When C₁₂H₁₂Br₂Cl₂CuN₂ [#2] is calculated with DFT (LDA), the magnetization M is 0.0 μ_B/atom. We ran LDA (VWN) on RuNi3 [Pm-3m] (on the lattice of RuPd3) and found that its magnetization M is 1.0 μ_B/atom. When Cr2ZrTiN4 [C2/m] (spins parallel) is calculated with DFT-HSE06, the magnetization M is 0.5 μ_B/atom. We ran DFT-r2SCAN on CaMn3SiGe3O12 [R-3] (remark: not the ground state) and found that its magnetization M is 0.8 μ_B/atom. When SnNiLa₂O₆ [#123] (P = 6 GPa) is calculated with LAK, the magnetization M is 0.2 μ_B/atom. When Ni₉Co₂As [#123] is calculated with DFT-PBEsol, the magnetization M is 0.6 μ_B/atom. We ran DFT-PBEsol on CoAg2Cu [P4/mmm] and found that its magnetization M is 0.4 μ_B/atom. When KUCuS3 [Cmcm] is calculated with DFT (LDA), the magnetization M is 0.3 μ_B/atom. When NiUSb₂ [#129] is calculated with BEEF-vdW (remark: not the ground state), the magnetization M is 0.5 μ_B/atom. We ran DFT-PBEsol on Al₆Co₅Pt [#65] (P = 2 GPa) and found that its magnetization M is 0.1 μ_B/atom. When CrLiRb₂I₆ [#164] (-2.25% (0001) biaxial strain, out-of-plane dimension fixed) is calculated with AM05, the magnetization M is 0.3 μ_B/atom. We ran PBEsol+SOC on Ni₂PdTa [#123] (in the unit cell of TaFeNi₂) and found that its magnetization M is 0.0 μ_B/atom.